PBEsol on r2SCAN geometries gives Li diffusion by exchange with a vacancy in RuTi (Pm$\bar{3}$m) (substituting for Ti, as a complex with a vacant Ti site) (remark: not checked against measurements; may not be converged with the cell's size) a vacancy–solute binding energy, positive for attraction of -0.54 eV.
r²SCAN gives Co_Mo substitutional defect at the coincidence-site interface of tetragonal-phase MoSi$_{2}$(110) and Ti-terminated TiN(111) (most compressed Mo site substituted (one solute per 0.71 nm²), 4:9 commensurate cells, misorientation 0.1°, TiN strains 0.9% and 0.6%) (remark: not checked against measurements; an idealized interface, with no sites tried inside the TiN) an impurity segregation energy with respect to a substitutional lattice site in bulk MoSi$_{2}$ (negative if bound) of -0.10 eV.
r2SCAN ΔSCF on HSE06 geometries gives an Al atom (bonded to 4 O at 1.77 to 2.01 Å and 1 N at 2.01 Å; bonded to the added N; 0.1 Å into the amorphous InGa3Zn2O8 from the interface) at N on O's site with added H (charge 0; 1.0 Å into the amorphous InGa3Zn2O8 from the interface) in a stack of amorphous Al2O3 on amorphous InGa3Zn2O8 (remark: atoms' shifts narrowly missed their lab check; one small model of the interface; the frozen core made Al's shifts 12% off in test molecules) an Al 2p CLS vs. the same atom with the defect absent of -0.10 eV.
r2SCAN on HSE06 geometries predicts that a defect pair of a H interstitial and Al at the Zr position in m-zirconia (charge +1, spin 1/2, about C1 symmetry, nucleus: O with 3 Zr at 2.14 to 2.23 Å, with the most spin) (remark: a lower, rearranged state exists; in a test radical the isotropic part was over 25% off the all-electron value) has an isotropic hyperfine interaction with the oxygen-17 nucleus of -89.1 MHz and an anisotropic ¹⁷O hyperfine coupling constant b (A∥ = a + 2b) of -106 MHz.
PBEsol on HSE06 geometries predicts that vanadium (V, which isn't a vacancy) on Si's site next to interstitial C in 4H-SiC (P63mc) (4H polytype, charge +1, spin 1, on the quasi-cubic site of Si, about C3v symmetry, nucleus: Si with 4 C at 1.85 to 1.96 Å and 1 V at 2.58 Å, 2.58 Å from the atom with the most spin, mean of 3 alike) (remark: the ground state is unsure; the isotropic part lacks core polarization) has an isotropic ²⁹Si hyperfine parameter A$_{iso}$ of -11.2 MHz and an anisotropic ²⁹Si hyperfine constant b (A∥ = a + 2b) of -1.63 MHz.
PBEsol on HSE06 geometries gives W on Hf's site next to a vacancy of O in HfZrO4 (Pc) (polar orthorhombic phase, Hf and Zr in alternate (001) planes, charge +1, spin 1/2, on the O site with 2 Hf and 2 Zr at a mean 2.19 Å, about C1 symmetry, nucleus: Zr with 6 O at 2.03 to 2.34 Å, 3.35 Å from the atom with the most spin) (remark: not checked against measurements; the sign means little, as η is near 1) an e²qQ/h (⁹¹Zr) of -26.0 MHz.
rev-vdW-DF2 predicts that an ordered monolayer of the thiol C8H18S (R-SH → RS* + ½ H2, R = octyl) on clean Re(0001) single-crystal surface (molecules packed at 5.08 per nm², 1 to a cell) (remark: not checked against measurements) has a per-molecule reaction energy ΔE$_{r}$ (from the uncoated surface and gaseous reactant, ΔE$_{r}$ < 0 favorable) of -2.53 eV, a grafting energy per unit area from the vapour onto the ungrafted surface (negative = favourable) of -12.9 eV/nm² and a work function of the bare surface of 5.26 eV.
optB88-vdW//rev-vdW-DF2 gives the reaction SiH$_{3}$CH$_{3}$* → SiH$_{2}$CH$_{3}$* + H* on Ni/Si-terminated NiSi(111) with 1.9 dmap (1-dimethylamino-2-propoxide) per nm² preadsorbed (1.54 nm² cell, dmap: 1-dimethylamino-2-propoxide) (remark: the same calculation in rev-vdW-DF2 missed its lab check on clean surfaces' barriers; an adsorbed state may be short-lived; the layer has a lower arrangement that the search missed; the saddle has no imaginary mode on a rigid slab; the barrier may be too low, as DFT didn't follow the whole path) an activation energy from the adsorbed reactant of 0.10 eV.
rev-vdW-DF2 with HSE06 band edges predicts that I at the Se position in MgZn$_{3}$Se$_{4}$ (P$\bar{4}$3m) (ordered alloy, chemical potentials referenced to the elemental phases) (remark: not converged with the cell's size; not checked against measurements) has a formation energy (E$_{F}$ = E$_{g}$/2) of 0.69 eV and a lowest-formation-energy charge state at midgap of 1 e.
PBEsol ΔSCF on r2SCAN+rVV10 geometries gives a Cl atom (in Cl3Ti; bonded to Ti, and to Ir of the surface; one of 2 alike) of the adsorbed product of the step TiCl4 → TiCl3* + Cl* on uncovered (111) face of iridium (at a coverage of 0.98/nm²) (remark: its lab check passed, but had no case like this; the product may have lower forms) a Cl 2p3/2 core-level binding energy relative to E$_{F}$ (calibrated against one experimental peak) of 198.65 eV.
rev-vdW-DF2 gives AlHF(ads) on NiAl(100) with Al termination a net Bader charge of the adsorbate of -0.67 e, a work function shift on adsorption at 1 adsorbate per 1.0 nm² of 0.79 eV and an ω$_{max}$ of the adsorbate (harmonic) of 1487 cm⁻¹.
CCSD(T)//ωB97X-D3(BJ) gives the insertion GeH$_{4}$(g) + SiHCl(g) → GeH$_{3}$SiH$_{2}$Cl(g) a ΔH$_{r}$(T = 298 K) of -197.1 kJ/mol.
r2SCAN+rVV10 predicts that the band of the symmetric Si-C stretch of CH3 bonded to Si (one mode per cell) at the reacting site after the step O-H* + SiMe3(NEt2) → O-SiMe2(NEt2)* + CH4 on (101) surface of α-cristobalite SiO$_{2}$ with 4.9 Q³ silanols/nm² (supercell cross-section 1.6 nm²) (remark: not checked against measurements; the product may have lower forms; less sure, as it couples to atoms that were held) has a surface-normal component of the infrared intensity per cell of 1.3 km/mol.
HSE predicts that interstitial O atom in the vicinity of the a-HfO$_{2}$/a-InGa$_{3}$Zn$_{2}$O$_{8}$ interface (1.0 Å into the amorphous InGa3Zn2O8 from interface 2, bonded to 1 Hf + 1 In + 2 O at charge +2, bonded to 2 Hf + 1 In at charge -2, Fermi level at the VBM of amorphous InGa3Zn2O8, against O2 molecules) (remark: one site in one model; the defect moves or rebonds away from this site; not converged with the cell's size; not checked against measurements) has a ΔE$_{f}$, charge state -2 of 4.88 eV.
r²SCAN gives As at the Ga position in zinc-blende gallium phosphide (F$\bar{4}$3m) (global-minimum configuration found for each charge state) (remark: not checked against measurements) a (0/+1) defect level above the top of the valence band of 0.85 eV, a pressure dependence of the (+1/0) level above E$_{V}$, d(E$_{T}$ − E$_{V}$)/dP of 15 meV/GPa and a d(E$_{C}$ − E$_{T}$)/dp, +1/0 level of -34 meV/GPa.
r2SCAN + one-dimensional multiphonon theory with HSE06 coupling gives a Cu interstitial in α-alumina (R$\bar{3}$c) (total magnetization (μB): 0 for q = +1, 1 for q = 0) (remark: one charge is never the lowest (negative U); from an extrapolated curve; other routes probably dominate; such values missed their lab check badly, and real capture can be far faster) a direct MPE electron capture cross section at room temperature (initial charge +1) of 1.1e-16 cm².
HSE gives a defect pair of a single vacancy and a substitutional Mg dopant in diamond (carbon) (charge -1, spin 3/2, about C2h symmetry, nucleus: C with 4 C at 1.49 to 1.55 Å, 1.49 Å from the atom with the most spin, mean of 4 alike) (remark: the ground state is unsure) a smallest-magnitude principal value of the ¹³C hyperfine tensor of -4.52 MHz, a principal ¹³C hyperfine coupling constant of intermediate magnitude of -5.61 MHz, a ¹³C hyperfine principal value A$_{zz}$ (largest in magnitude) of -5.87 MHz and a core-polarization contribution to the ¹³C isotropic hyperfine coupling constant of 0.54 MHz.
GGA-PBEsol predicts that the band of the O-H stretch of hydrogen-bonded OH bonded to two Zn (one mode per cell) at the reacting site before the step O-H* + O-AlMe2* → (O)2AlMe* + CH4 (earlier: AlMe3 monomer binds at O-H and loses Me as CH4) on InGaZnO$_{4}$ (amorphous, surface OH: 6.9 nm⁻²) (supercell cross-section 1.2 nm²) (remark: such values missed their lab check in r2SCAN+rVV10; one small patch, and a learned potential made the glass) has a harmonic vibrational frequency of 3307 cm⁻¹.
r²SCAN predicts that ruthenium (Fm$\bar{3}$m) (under uniaxial tension along [211], all other stress components relaxed) (remark: not checked against measurements; in r2SCAN an instability sets in before the peak) has an engineering strain corresponding to the ideal tensile strength of 19 %.
ωB97M-V//ωB97X-D3(BJ) predicts that the homogeneous gas-phase protolytic reaction between SnCl$_{2}$ and CH$_{3}$SH producing Sn(CH$_{3}$S)Cl and HCl (remark: this method missed its lab check on activation energies; the saddle lies below the separated products) has an activation enthalpy at 298 K relative to the separated reactants on the singlet surface of 14.5 kJ/mol.
ωB97M-V/SMD//B3LYP-D4 predicts that the aqueous SiF$_{3}$-OSiH$_{3}$ + HF$_{2}$⁻ reaction (Si–O cleavage, SiO$_{2}$ cluster model) (1 M etchant, 4 more waters treated explicitly, associative channel) (remark: this method missed its lab check; the change with temperature is unreliable) has an activation free energy at 80 °C (largest rise from the reactants or any earlier minimum, on or off the pathway) of 34.5 kJ/mol and a log10(k$_{Eyring}$/s⁻¹) per bond at 80 °C with 1 mol/L etchant of 7.8.
PBEsol on HSE06 geometries gives a Si dangling bond (backed by two Si and one O) with B in place of the Si (charge 0; 0.9 Å into the Si from the interface; nearest its centre are B at 0.0 Å, O at 1.4 Å and Si at 2.1 Å) in a stack of HfO$_{2}$ on (001)-oriented Si (remark: atoms' shifts narrowly missed their lab check; one small model of the interface) a change in initial-state O 1s binding energy caused by the defect at one atom 3.8 Å from its centre of 0.01 eV, a defect-induced Si 2p BE shift without final-state effects (mean of 3 atoms 3.9 Å from the defect center, lower signed value of the 2 site types there) of -0.03 eV, a defect-induced Si 2p BE shift without final-state effects (one atom 3.9 Å from the defect center, higher signed value of the 2 site types there) of 0.06 eV, a change in initial-state O 1s binding energy caused by the defect at one atom 3.9 Å from its centre of -0.02 eV and a change in initial-state O 1s binding energy caused by the defect at one atom 4.0 Å from its centre of -0.01 eV.
LAK on r2SCAN+rVV10 geometries predicts that 2H-phase MoS$_{2}$ (P63/mmc) with 3.12% V-for-Mo substitution (dopant concentration 5.8×10²⁰ cm⁻³) (periodically doped bulk layered solid, neutral dopants, cell held at the pristine r2SCAN+rVV10 size and shape, no spin-orbit interaction) (remark: not checked against measurements) has a VBM position above E$_{F}$ of 0.292 eV and a depth of E$_{F}$ below the CB edge of 1.328 eV.
r2SCAN+rVV10 predicts that the reaction O-SnMe3* + H2O → O-SnMe2(OH)* + CH4 (co-reactant's ligand exchange; following O-H* + SnMe4 → O-SnMe3* + CH4; the grafted Sn is bonded to one O of the surface) on wurtzite-phase ZnO(0001) ALD starting surface with 5.6 bridging hydroxyls (OH) per nm² (periodic surface cell, 1.08 nm²) (remark: the polar slab has an unscreened field; the saddle covers only a later part of the step) has a Bader net atomic charge on the reacting Sn atom, transition state of 2.01 e and a Bader net atomic charge on the reacting C atom, transition state of -0.42 e.